formula & system & method & remark & result \\
\hline
oxygen vacancy with incorporated hydrogen near the interface of amorphous SiO₂ on amorphous InGaZnO₄, model 2 & 6.6 Å deep in a-InGaZnO₄, measured from interface 1 & HSE06 & one site in one model; the defect moves or rebonds away from this site; a lower structure may be missing; the passivant doesn't stay bonded at the defect; an unsure charge correction; its depth differs with its charge; not checked against measurements & dissociation energy for release of a free H atom, EF = E_VBM of a-InGaZnO₄ 5.21 eV; dissociation energy for release of a free H atom, EF at midgap of a-InGaZnO₄ 3.90 eV; binding energy Eb referenced to an isolated H atom, positive for a bound state, for the Fermi level at the conduction band minimum of amorphous InGaZnO₄ 2.59 eV \\
O vacancy with added H near the interface of amorphous Al₂O₃ on β-Ga₂O₃(-201) & 1.4 Å deep in a-Al₂O₃, measured from interface 1 & HSE06 & one site in one model; a lower structure may be missing; the passivant doesn't stay bonded at the defect; its depth differs with its charge; not checked against measurements & binding energy (positive if bound) relative to a free H atom (Fermi level at the VBM of β-Ga2O3) 6.14 eV; binding energy (positive if bound) relative to a free H atom (Fermi level at mid-gap of β-Ga2O3) 4.04 eV \\
B on Si's site with added H near the interface of nitrided SiO2 on 4H-SiC(11-20) & 1.9 Å into the 4H-SiC from interface 1 & HSE06 & one site in one model; not checked against measurements & binding energy with respect to atomic H (positive = exothermic binding), q = +1 → +1 3.62 eV; binding energy with respect to atomic H (positive = exothermic binding), q = 0 → 0 4.12 eV; binding energy with respect to atomic H (positive = exothermic binding), q = -1 → -1 1.10 eV; binding energy relative to an isolated H atom (positive if bound) with the Fermi level at the 4H-SiC valence band maximum 3.92 eV; binding energy relative to an isolated H atom with the Fermi level at midgap of 4H-SiC (positive = bound) 3.22 eV; binding energy with respect to free atomic hydrogen for a Fermi level at the 4H-SiC conduction-band edge (positive means favourable) 1.66 eV \\
C on N's site with added H near the interface of Si3N4 on the polar faces of GaN & 1.4 Å from the Si₃N₄/Ga-face GaN(0001) interface (interface 1), on the GaN side & HISS & one site in one model; its depth differs with its charge; not checked against measurements & binding energy with respect to atomic H (positive = exothermic binding), q = 0 → 0 4.51 eV; hydrogen binding energy referenced to the free atom (Fermi energy at the GaN valence-band maximum, positive if favourable) 3.89 eV; binding energy relative to an isolated H atom with the Fermi level at midgap of GaN (positive = bound) 3.87 eV; H removal energy referenced to the free atom at EF = Ev + Eg of GaN (positive if bound) 1.84 eV \\
V_O–H complex near the a-HfO₂/a-SiO₂ interface & 5.5 Å deep in a-SiO₂, measured from interface 1 & r²SCAN & one site in one model; the passivant doesn't stay bonded at the defect; its depth differs with its charge; not checked against measurements & binding energy Eb referenced to an isolated H atom, positive for a bound state, for the Fermi level at the conduction band minimum of amorphous HfO₂ 2.63 eV \\